First-principles data

Task: estimate the r2SCAN meta-GGA result for monoclinic Cu₃SnSe₃S [Cm, #8].
Answer: unscreened Drude plasma energy 2.92 eV, first (lowest) plasmon energy 16.69 eV, absorptance averaged over the solar spectrum in the opaque limit 69 %, T_lum (film thickness 10 nm) 63 %, width of the hyperbolic region 0.00 eV and absorptive part ε2 of the interband dielectric function averaged from 800 to 2500 nm 6.5